{"formula": "CuSbTeSe", "sg": "R3m", "case": "temperature: 300, bands: hse06, doping: 20", "xc": "Boltzmann transport at a constant relaxation time (r2SCAN's bands fitted to HSE06's, with spin-orbit coupling)", "Seebeck coefficient at 300 K and an electron concentration of 10²⁰ cm⁻³ in the constant relaxation time approximation [μV/K]": -35, "conductivity effective mass at an electron concentration of 10²⁰ cm⁻³ and 300 K [m₀]": 0.21, "Nv*K* for electrons (n = 10²⁰ cm⁻³, T = 300 K)": 1.3, "maximum n-type power factor at 300 K (τ = 10 fs) [μW/(cm K²)]": 2.3, "(S²σ)_max for electron doping along the highest-PF axis (CRTA, τ = 10 fs, T = 300 K) [μW/(cm K²)]": 8.9, "best-to-worst-axis S²σ ratio at 300 K, at the electron concentration that maximises the best-axis S²σ": 1.8}
{"formula": "Cs2CdSiO4", "sg": "Pca21", "case": "temperature: 300", "xc": "Boltzmann equation in r2SCAN+rVV10", "r2SCAN+vdW average phonon linewidth-to-frequency ratio at 300 K [%]": 36.3}
{"formula": "(111) ordered Mg2.5Zn0.5Ga surface", "sg": "I4/mcm", "xc": "r2SCAN meta-GGA", "surface energy [J m⁻²]": 0.74}
{"formula": "SnBi3Sb6", "sg": "R3m", "xc": "r2SCAN+rVV10", "atomic volume [A^3/atom]": 32.0}
{"formula": "CaZn10In", "sg": "I41/amd", "case": "(310) surface", "xc": "r2SCAN meta-GGA", "surface energy [J m⁻²]": 0.84}
{"formula": "Zr2TiN", "sg": "Immm", "xc": "r2SCAN meta-GGA", "enthalpy of formation [eV per atom]": -1.04}
{"formula": "In3SnN4", "sg": "P-43m", "xc": "r2SCAN meta-GGA", "bulk elastic modulus [GPa]": 132}
{"formula": "CaThTa2O8", "sg": "C2", "xc": "r2SCAN meta-GGA", "theoretical density [g cm⁻³]": 8.13, "formation energy with respect to competing phases [meV atom⁻¹]": 29, "cohesion energy [eV per atom]": 7.38}
{"formula": "LiCuAs", "sg": "F-43m", "xc": "phonons alone in r2SCAN, at 300 K", "r2SCAN electron mean free path at 300 K [nm]": 9.8}
{"formula": "HgBe4Te4Se", "sg": "R3m", "xc": "r2SCAN meta-GGA", "shear modulus [GPa]": 34, "Young's modulus of elasticity [GPa]": 85}
{"formula": "delafossite AgCrO2", "xc": "HSE06 hybrid DFT", "computed E_gap [eV]": 2.99, "observed": "band gap = 1.68 eV"}
{"formula": "LiFeAl4O8", "sg": "F-43m", "xc": "r2SCAN+U", "enthalpy of formation [eV per atom]": -2.98}
{"formula": "Be2Si2AsP3", "sg": "C2", "xc": "HSE06 hybrid DFT", "computed minimum vertical gap between the valence and conduction bands [eV]": 1.76, "computed band-gap energy (incl. SOC) [eV]": 1.61, "theoretical density [g cm⁻³]": 2.94, "formation energy with respect to competing phases [meV atom⁻¹]": 5}
{"formula": "fluorite CaF2", "xc": "r2SCAN meta-GGA", "theoretical density [g cm⁻³]": 3.22, "formation energy with respect to competing phases [meV atom⁻¹]": -1359, "cohesion energy [eV per atom]": 5.53, "observed": "density = 3.18 g/cm³ (CaF2 type), cohesive energy = 1548 kJ/mol (enthalpy of atomization)"}
{"formula": "Sr4Dy4AgCu2AuTe6Se6", "sg": "Pm", "xc": "HSE06 hybrid DFT", "remark": "4f levels left out", "computed E_gap [eV]": 1.03}
{"formula": "LiHgAsS4", "sg": "I-4", "xc": "r2SCAN+rVV10", "net spin moment [μB/atom]": 0.00}
{"formula": "CaLaAlSi2", "sg": "Pnma", "xc": "DFT (PBEsol)", "theoretical density [g cm⁻³]": 3.97, "formation energy with respect to competing phases [meV atom⁻¹]": 87, "total density of states (TDOS) at EF [per eV per atom]": 0.31}
{"formula": "Sc2Se3", "sg": "Fddd", "xc": "r2SCAN meta-GGA", "bulk elastic modulus [GPa]": 51}
{"formula": "AlSiHSe", "sg": "P-3m1", "xc": "r2SCAN+rVV10", "enthalpy of formation [eV per atom]": -0.38}
{"formula": "K3(O2)I", "sg": "P4/mmm", "xc": "r2SCAN+rVV10", "atomic volume [A^3/atom]": 26.7}
{"formula": "Nb7Bi", "sg": "Im-3m", "xc": "r2SCAN meta-GGA", "shear modulus [GPa]": 59, "Young's modulus of elasticity [GPa]": 158}
{"formula": "SrLaFe9Pt3InSb36", "sg": "P3", "case": "temperature: 300", "xc": "r2SCAN meta-GGA", "four-phonon scattering rate of heat-carrying phonons normalized to their total rate at 300 K (Boltzmann equation, r2SCAN functional) [%]": 18.0, "thermal-conductivity-weighted median phonon mean free path at 300 K from r2SCAN BTE calculations [nm]": 20.7}
{"formula": "ScZr2", "sg": "R-3m", "xc": "r2SCAN meta-GGA", "atomic volume [A^3/atom]": 23.7}
{"formula": "(031) Co3NiB2 surface", "sg": "Pma2", "xc": "r2SCAN meta-GGA", "surface energy [J m⁻²]": 2.82}
{"formula": "Li3Zr4Ni4In3Pb", "sg": "R3m", "case": "temperature: 300, bands: hse06, carriers: electrons, doping: 19", "xc": "strained cells' levels (r2SCAN, without spin-orbit coupling)", "deformation potential constant E1 for electrons [eV]": 0.2}
{"formula": "BaSnN2", "sg": "R-3m", "case": "carriers: electrons, per-atom: 0.1", "xc": "r2SCAN meta-GGA", "r2SCAN-calculated critical temperature for superconductivity at an electron doping level of 0.1 per atom [K]": 1.4, "r2SCAN-based critical temperature for superconductivity in anisotropic theory under n-type doping of 0.1 electrons per atom [K]": 1.7, "r2SCAN electron-phonon coupling constant λ at a doping of 0.1 electrons per atom": 0.48, "logarithmic moment ω_log of the r2SCAN Eliashberg spectral function at a doping level of 0.1 e⁻/atom [meV]": 15.0}
{"formula": "Mg4HfN4", "sg": "P2/m", "xc": "G0W0 from r2SCAN", "onset energy of fast electron-initiated impact ionization (G0W0) [eV]": 6.9, "computed G0W0 quasiparticle gap used in the ionisation rate calculation [eV]": 2.55, "hot-electron lifetime 15 eV above the conduction band edge (G0W0) [fs]": 0.73}
{"formula": "TbB3O6", "sg": "Pca21", "xc": "r2SCAN, Reuss's bound at 300 K", "bulk modulus in the Reuss approximation at T = 300 K from the r2SCAN meta-GGA [GPa]": 143.8}
{"formula": "(111) LiZr3TaN6 surface", "sg": "C2", "xc": "r2SCAN meta-GGA", "surface energy [J m⁻²]": 1.41}
{"formula": "CrO2", "sg": "Pbcn", "xc": "r2SCAN+U", "theoretical density [g cm⁻³]": 4.96, "formation energy with respect to competing phases [meV atom⁻¹]": 35, "total density of states (TDOS) at EF [per eV per atom]": 0.21, "observed": "CrO2 (rutile, P42/mnm): density = 4.89 g/cm³ (X-ray density)"}
{"formula": "Ca3AgSn3", "sg": "C2/m", "xc": "r2SCAN meta-GGA", "theoretical density [g cm⁻³]": 4.95, "formation energy with respect to competing phases [meV atom⁻¹]": -2, "cohesion energy [eV per atom]": 3.37, "total density of states (TDOS) at EF [per eV per atom]": 0.24}
{"formula": "Al2(CN2)3", "sg": "R-3c", "xc": "r2SCAN meta-GGA", "shear modulus [GPa]": 58, "Young's modulus of elasticity [GPa]": 149}